DFT results

r2SCAN-D4/SMD//B3LYP-D4 predicts that the aqueous reaction of the H2PO4⁻ ion with BF2-OSi(OH)3 (a model cluster for borosilicate glass) that breaks the B–O bond (3 further explicit waters, etchant at 1 mol/L, associative path) (remark: this method missed its lab check; no saddle was found, so a constrained structure stands in for it) has a Gibbs energy of the first transition state relative to the separated reactants (B-O forms, 25 °C) of 1.8 kJ/mol and a Gibbs energy of the second transition state relative to the separated reactants (B-O breaks and 2 H transfers, 25 °C) of 4.0 kJ/mol.

r2SCAN-D4/SMD//B3LYP-D4 gives the aqueous cleavage of the Si-Sb bond of SiH2(OH)-SbH2 (a cluster model of antimony-doped silicon) by F⁻ with NH4⁺ (3 further explicit waters, etchant at 1 mol/L, its parts already together, associative path) (remark: this method missed its lab check; the vibrations don't confirm a saddle) a Gibbs energy of the first transition state relative to the separated reactants (Si-F forms, 25 °C) of 40.9 kJ/mol.

ωB97M-V/SMD//B3LYP-D4 gives the Si-Si bond oxidation of SiF3-Si(SiH3)(GeH3)2 (SiGe cluster model) by HO2⁻ in aqueous solution (3 further explicit waters, etchant at 1 mol/L, multistep oxidation) (remark: this method missed its lab check; no saddle was found, so a constrained structure stands in for it) a Gibbs energy of the first transition state relative to the separated reactants (Si-O forms, 25 °C) of 24.2 kJ/mol.

PBE0-D3(BJ)/SMD//B3LYP-D4 predicts that the Si-N bond-breaking reaction in wet etching of silicon nitride by aqueous HF plus H3O⁺ (cluster model Si(NH2)3-NHSiF3) (3 further explicit waters, etchant at 1 mol/L, its parts already together, associative path) (remark: this method missed its lab check; no saddle was found, so a constrained structure stands in for it) has a Gibbs energy of the first transition state relative to the separated reactants (Si-F forms and 2 H transfers, 25 °C) of -14.9 kJ/mol.